amorphous Al2O3 with 7.2 OH per 100 Å² of surface, reaction O-H* + MoOCl4 → O-MoOCl3* + HCl at a full inhibitor layer of acetic acid (bound by AcOH + OH* → C2H3O2* + H2O; 5.4 per nm²), 1.11 nm² cell, gas at 10 Pa | transition-state theory on rev-vdW-DF2//r2SCAN+rVV10 (remark: not checked against measurements; one patch of a glass that a learned potential made; the reference layer relaxed to a lower form; the slab has a lower form; with estimated vibrations) | base-10 logarithm of the per-site net rate in s⁻¹ at 250 °C, assuming no competing reactions -21.7 | base-10 logarithm of the per-site net rate in s⁻¹ at 400 °C, assuming no competing reactions -17.0 | base-10 logarithm of the per-site net rate in s⁻¹ at 550 °C, assuming no competing reactions -13.9
clean W(110) surface, reaction [S]* + Hf(NMe2)4 → NMe2* + [S]Hf(NMe2)3* (Hf(NMe2)4 = tetrakis(dimethylamido)hafnium) at a full inhibitor layer of butanethiol (bound by BuSH → C4H9* + S* + ½ H2; 2.7 per nm²), 1.48 nm² cell, gas at 10 Pa | transition-state theory on r2SCAN+rVV10 (remark: not checked against measurements; from a constrained structure, not a true saddle; the product can fall back, so it assumes a further step that takes 1 s; the separated products may be too high; with estimated vibrations) | base-10 logarithm of the per-site net rate in s⁻¹ at 150 °C, assuming no competing reactions -18.3 | base-10 logarithm of the per-site net rate in s⁻¹ at 250 °C, assuming no competing reactions -18.6 | base-10 logarithm of the per-site net rate in s⁻¹ at 350 °C, assuming no competing reactions -18.7
a-Si3N4 with 4.3 NH2/nm² and 4.3 NH/nm², reaction N-H* + AlEt3 → N-AlEt2* + C2H6 (AlEt3 = triethylaluminium), 1.16 nm² cell, gas at 10 Pa | transition-state theory on ωB97M-V//r2SCAN+rVV10 (remark: r2SCAN+rVV10 missed its lab check on sticking probabilities; its edge-sharing tetrahedra may be unusually reactive; one patch of a glass that a learned potential made; the slab has a lower form) | base-10 logarithm of the per-site net rate in s⁻¹ at 150 °C, assuming no competing reactions -0.6 | base-10 logarithm of the per-site net rate in s⁻¹ at 250 °C, assuming no competing reactions 1.9 | base-10 logarithm of the per-site net rate in s⁻¹ at 350 °C, assuming no competing reactions 2.5 | base-10 logarithm of the per-site net rate in s⁻¹ at 450 °C, assuming no competing reactions 1.8
bare Cu(111), reaction Ru(EtCp)2 → C14H17Ru* + H* (by C-H scission; Ru(EtCp)2 = bis(ethylcyclopentadienyl)ruthenium) at a full inhibitor layer of ethanol (bound by EtOH → C2H5O* + ½ H2; 4.7 per nm²), 1.48 nm² cell, gas at 10 Pa | transition-state theory on rev-vdW-DF2//r2SCAN+rVV10 (remark: not checked against measurements; an unconfirmed saddle; assumes that the H is carried off; the inhibitors move aside, over an unknown barrier; with estimated vibrations) | base-10 logarithm of the per-site net rate in s⁻¹ at 150 °C, assuming no competing reactions -14.1 | base-10 logarithm of the per-site net rate in s⁻¹ at 250 °C, assuming no competing reactions -11.5 | base-10 logarithm of the per-site net rate in s⁻¹ at 350 °C, assuming no competing reactions -9.7
amorphous HfO2 surface of 6.7 OH/nm² carrying the O-MoO2Cl* product of the MoO2Cl2 step O-H* + MoO2Cl2 → O-MoO2Cl* + HCl, reaction MoO2Cl* + H2 → MoHO2* + HCl, 1.19 nm² cell, gas at 10 Pa | transition-state theory on ωB97M-V//r2SCAN+rVV10 (remark: not checked against measurements; no saddle was found; one patch of a glass that a learned potential made) | base-10 logarithm of the per-site net rate in s⁻¹ at 150 °C, assuming no competing reactions -12.8 | base-10 logarithm of the per-site net rate in s⁻¹ at 250 °C, assuming no competing reactions -9.7 | base-10 logarithm of the per-site net rate in s⁻¹ at 350 °C, assuming no competing reactions -7.6 | base-10 logarithm of the per-site net rate in s⁻¹ at 450 °C, assuming no competing reactions -6.0
clean Ru(0001) surface, reaction CoCp(CO)2 → Co(C5H5)(CO)* + CO* (CoCp(CO)2 = dicarbonyl(cyclopentadienyl)cobalt) at a full inhibitor layer of aniline (bound by aniline → C6H6N* + ½ H2; 1.9 per nm²), 1.57 nm² cell, gas at 10 Pa | transition-state theory on rev-vdW-DF2//r2SCAN+rVV10 (remark: not checked against measurements; its electronic state is in doubt; the product can fall back, so it assumes a further step that takes 1 s; with estimated vibrations) | base-10 logarithm of the per-site net rate in s⁻¹ at 150 °C, assuming no competing reactions 4.3 | base-10 logarithm of the per-site net rate in s⁻¹ at 250 °C, assuming no competing reactions 4.2 | base-10 logarithm of the per-site net rate in s⁻¹ at 350 °C, assuming no competing reactions 3.9
amorphous SiO2 with 4.1 OH per 100 Å² of surface, reaction O-[C3H9Si]* + MoO2Cl2 → O-MoO2Cl* + [C3H9Si]Cl at a full inhibitor layer of (dimethylamino)trimethylsilane (bound by SiMe3(NMe2) + H* → SiC3H9* + C2H7N; 2.8 per nm²), less one molecule per cell,, 1.45 nm² cell, gas at 10 Pa | transition-state theory on HSE06-D3(BJ)//r2SCAN+rVV10 (remark: not checked against measurements; one patch of a glass that a learned potential made; the slab has a lower form; with estimated vibrations) | base-10 logarithm of the per-site net rate in s⁻¹ at 250 °C, assuming no competing reactions -9.6 | base-10 logarithm of the per-site net rate in s⁻¹ at 400 °C, assuming no competing reactions -7.5 | base-10 logarithm of the per-site net rate in s⁻¹ at 550 °C, assuming no competing reactions -6.1
Si(110), with one H on each top Si atom, reaction Si-H* + BCl3 → Si-BCl2* + HCl, 1.25 nm² cell, gas at 10 Pa | transition-state theory on optB88-vdW//r2SCAN+rVV10 (remark: r2SCAN+rVV10 missed its lab check on sticking probabilities; with estimated vibrations) | base-10 logarithm of the per-site net rate in s⁻¹ at 150 °C, assuming no competing reactions -18.5 | base-10 logarithm of the per-site net rate in s⁻¹ at 250 °C, assuming no competing reactions -14.9 | base-10 logarithm of the per-site net rate in s⁻¹ at 350 °C, assuming no competing reactions -12.4 | base-10 logarithm of the per-site net rate in s⁻¹ at 450 °C, assuming no competing reactions -10.7
OH-terminated a-WO3 (4.1 OH/nm²) as a model for tungsten native oxide, reaction O-H* + Hf(NMe2)4 → O-Hf(NMe2)3* + HNMe2 (Hf(NMe2)4 = tetrakis(dimethylamido)hafnium) at a full inhibitor layer of trimethoxy(propyl)silane (bound by Si(nPr)(OMe)3 + H* → SiC5H13O2* + CH4O; 2.0 per nm²), 1.46 nm² cell, gas at 10 Pa | transition-state theory on HSE06-D3(BJ)//r2SCAN+rVV10 (remark: not checked against measurements; from a constrained structure, not a true saddle; its electronic state is in doubt; one patch of a glass that a learned potential made; with estimated vibrations) | base-10 logarithm of the per-site net rate in s⁻¹ at 150 °C, assuming no competing reactions -11.0 | base-10 logarithm of the per-site net rate in s⁻¹ at 250 °C, assuming no competing reactions -9.9 | base-10 logarithm of the per-site net rate in s⁻¹ at 350 °C, assuming no competing reactions -9.2
bare TiN(100), reaction [C2H3O2]* + Ru(C6H6)(chd) → [C2H3O2]Ru(C6H6)* + chd (Ru(C6H6)(chd) = (benzene)(1,3-cyclohexadiene)ruthenium) at a full inhibitor layer of acetic acid (bound by AcOH → C2H3O2* + ½ H2; 5.6 per nm²), less one molecule per cell,, 1.78 nm² cell, gas at 10 Pa | transition-state theory on optB88-vdW//r2SCAN+rVV10 (remark: not checked against measurements; from a constrained structure, not a true saddle; its electronic state is in doubt; the final products' energy is unknown; with estimated vibrations) | base-10 logarithm of the per-site net rate in s⁻¹ at 150 °C, assuming no competing reactions -35.7 | base-10 logarithm of the per-site net rate in s⁻¹ at 250 °C, assuming no competing reactions -29.0 | base-10 logarithm of the per-site net rate in s⁻¹ at 350 °C, assuming no competing reactions -24.5
bare Mo(110), reaction MoO2Cl2 → MoO2Cl* + Cl* at a full inhibitor layer of ethanethiol (bound by EtSH → C2H5S* + ½ H2; 5.9 per nm²), 1.54 nm² cell, gas at 10 Pa | transition-state theory on r2SCAN+rVV10 (remark: not checked against measurements; from a constrained structure, not a true saddle; the adsorbed precursor is ionized, so this holds only at about one per cell; the product can fall back, so it assumes a further step that takes 1 s; the top may be a constrained point on the way into the layer; with estimated vibrations) | base-10 logarithm of the per-site net rate in s⁻¹ at 250 °C, assuming no competing reactions 0.7 | base-10 logarithm of the per-site net rate in s⁻¹ at 400 °C, assuming no competing reactions 0.1 | base-10 logarithm of the per-site net rate in s⁻¹ at 550 °C, assuming no competing reactions -2.2